Calculated properties

DFT-r2SCAN predicts that the (11-20) surface of La2PtPd in R-3m (4.2 Å film) has an average nearest-neighbour interatomic distance of 2.809 Å, a slab thickness d between the centres of the outermost atoms of 2.111 Å and a minimum atomic pair distance r_min of 2.798 Å.
DFT-r2SCAN gives the (001) surface of Al8RhIr2 in Immm, #71 (film 11.4 angstroms in thickness) an average nearest-neighbour interatomic distance of 2.520 Å, a slab thickness d between the centres of the outermost atoms of 9.611 Å and a minimum atomic pair distance r_min of 2.412 Å.
DFT-PBEsol predicts that the (10-10) surface of BaCa6 in R-3 (9.5 Å film) has an average nearest-neighbour interatomic distance of 3.666 Å, a slab thickness d between the centres of the outermost atoms of 7.991 Å and a minimum atomic pair distance r_min of 3.622 Å.
DFT-r2SCAN gives the (110) surface of Pt2YMg in Fm-3m, #225 (film 9.4 angstroms in thickness) an average nearest-neighbour interatomic distance of 2.779 Å, a slab thickness d between the centres of the outermost atoms of 7.470 Å and a minimum atomic pair distance r_min of 2.738 Å.
DFT-r2SCAN gives the (10-10) surface of Pd2LaMgGe2 in P-3m1, #164 (film 7.5 angstroms in thickness) an average nearest-neighbour interatomic distance of 2.607 Å, a slab thickness d between the centres of the outermost atoms of 6.057 Å and a minimum atomic pair distance r_min of 2.391 Å.
DFT-HSE06 predicts that the (010) surface of CuLaSrSe3 in P21/m, #11 (film 10.3 angstroms in thickness) has an average nearest-neighbour interatomic distance of 2.678 Å, a slab thickness d between the centres of the outermost atoms of 10.54 Å and a minimum atomic pair distance r_min of 2.390 Å.
DFT-r2SCAN gives the (110) surface of RuMn4Hf5 in P4/mmm, #123 (film 8.9 angstroms in thickness) an average nearest-neighbour interatomic distance of 2.707 Å, a slab thickness d between the centres of the outermost atoms of 7.250 Å and a minimum atomic pair distance r_min of 2.674 Å.
DFT-r2SCAN gives the (100) surface of arsenopyrite-type FeAsSe (film 10.7 angstroms in thickness) an average nearest-neighbour interatomic distance of 2.292 Å, a slab thickness d between the centres of the outermost atoms of 9.000 Å and a minimum atomic pair distance r_min of 2.231 Å.
DFT-r2SCAN gives the (110) surface of Cu5Ta in P4/mmm, #123 (film 3.8 angstroms in thickness) an average nearest-neighbour interatomic distance of 2.443 Å, a slab thickness d between the centres of the outermost atoms of 1.873 Å and a minimum atomic pair distance r_min of 2.404 Å.
DFT-r2SCAN predicts that the (100) surface of Bi2Ba4O in I4mm, #107 (film 13.0 angstroms in thickness) has an average nearest-neighbour interatomic distance of 2.997 Å, a slab thickness d between the centres of the outermost atoms of 11.12 Å and a minimum atomic pair distance r_min of 2.580 Å.
DFT-r2SCAN gives the (010) surface of Ga5Ge in Cmmm, #65 (film 11.9 angstroms in thickness) an average nearest-neighbour interatomic distance of 2.761 Å, a slab thickness d between the centres of the outermost atoms of 10.14 Å and a minimum atomic pair distance r_min of 2.740 Å.
DFT-HSE06 predicts that the (001) surface of Ba2PN3 in P-1, #2 (film 18.8 angstroms in thickness) has an average nearest-neighbour interatomic distance of 1.986 Å, a slab thickness d between the centres of the outermost atoms of 17.34 Å and a minimum atomic pair distance r_min of 1.594 Å.